We ran DFT (r2SCAN) on Hf$_{12}$In$_3$Mg (P4/mmm, #123) and found that its electron occupation of the 5d subshell per hafnium atom is 3.1, its occupied Hf 5d band center relative to the Fermi level is -1.54 eV, its electron occupation of the 5s subshell per indium atom is 1.0, its occupied In 5s band center relative to the Fermi level is -6.56 eV, its electron occupation of the 5p subshell per indium atom is 2.5 and its occupied In 5p band center relative to the Fermi level is -2.75 eV. When La$_2$N$_2$S$_2$Zr (I4/mmm, #139) is calculated with DFT (r2SCAN), the abs(C$_Q$) for Zr is 111 MHz, the highest NQR transition frequency for Zr is 33.3 MHz, the main component V$_{zz}$ of the EFG tensor at N is -4.57 ×10²¹ V/m², the N-site field-gradient asymmetry parameter is 0.33, the abs(C$_Q$) for N is 2.26 MHz and the highest NQR transition frequency for N is 1.88 MHz. When Cs3ScNp2Te6 (C2/m) is calculated with r2SCAN+rVV10 shifted to the HSE06 gap, the calculated excess of the optical onset over the energy gap is 0.52 eV, the direct absorption onset at α = 10 μm⁻¹ is 2.11 eV, the direct contribution to the absorption coefficient at 589 nm is 9.6 per μm and the ideal solar cell efficiency η (thickness L = 0.5 μm, direct absorption) is 17.6 %. We ran DFT (r2SCAN) on InIr$_4$Si$_3$Y$_2$ (P-4m2, #115) and found that its mean interband ε″ (800–2500 nm) is 31. We ran DFT (r2SCAN) on CCaF (C2/m, #12) and found that its main component V$_{zz}$ of the EFG tensor at Ca is 0.45 ×10²¹ V/m², its Ca-site field-gradient asymmetry parameter is 0.96, its abs(C$_Q$) for Ca is 0.443 MHz, its highest NQR transition frequency for Ca is 0.086 MHz, its main component V$_{zz}$ of the EFG tensor at C is -6.43 ×10²¹ V/m² and its C-site field-gradient asymmetry parameter is 0.03. When TlIn2AcBr6 (R3) is calculated with r2SCAN+rVV10 shifted to the HSE06 gap, the direct absorption onset at α = 1 μm⁻¹ is 3.49 eV, the calculated excess of the optical onset over the energy gap is 0.06 eV, the direct absorption onset at α = 10 μm⁻¹ is 3.78 eV, the direct contribution to the absorption coefficient at 589 nm is 0.00 per μm and the ideal solar cell efficiency η (thickness L = 0.5 μm, direct absorption) is 1.3 %. When CeK$_3$Se$_6$Y$_2$ (C2/m, #12) is calculated with r2SCAN+rVV10, the volume is 29.4 A^3/atom. When IrNi$_2$Zn (Pmm2, #25) is calculated with DFT (r2SCAN), the spectral width of the hyperbolic regime is 0.00 eV and the mean interband ε″ (800–2500 nm) is 54. We ran DFT (r2SCAN) on Na4PuO4(OH)3·2H2O (P-1) and found that its magnetic polarization J is 0.051 T. When CaPt5Ge2 (Immm) is calculated with DFT (r2SCAN), the abs(C$_Q$) for Ge is 46.7 MHz and the highest NQR transition frequency for Ge is 7.68 MHz. When BaYAgTe3 (P21/m) is calculated with r2SCAN+rVV10, the electron occupation of the 4d subshell per silver atom is 9.9, the DOS-weighted average of E − E$_{VBM}$ over occupied Ag 4d states is -4.19 eV, the electron occupation of the 5p subshell per barium atom is 6.0, the DOS-weighted average of E − E$_{VBM}$ over occupied Ba 5p states is -13.48 eV, the electron occupation of the 4d subshell per yttrium atom is 1.9 and the electron occupation of the 5s subshell per tellurium atom is 1.8. We ran DFT (r2SCAN) on Sr7W4O19 (C2/m) and found that its valence-band hole effective mass at an angle of 8° to a is 8.4 mₑ, its valence-band hole effective mass at an angle of 8° to the reciprocal axis c* is 13 mₑ and its m*$_h$,b is 17 mₑ. We ran DFT (r2SCAN) on FeCoAlB2 (Amm2) and found that its Re ε$_r$ at 633 nm wavelength is 5.2 and its imaginary part of the dielectric constant at a wavelength of 633 nm is 15. We ran DFT (r2SCAN) on Au$_{10}$BaLa (Pmmm, #47) and found that its E$_f$ is -0.48 eV per atom. We ran r2SCAN+rVV10 on Ag$_5$Te$_4$Y (Immm, #71) and found that its m$_e$* is 0.09 mₑ. When Ge$_2$Mg$_6$Sr (P4/mmm, #123) is calculated with DFT (r2SCAN), the volume is 23.1 A^3/atom.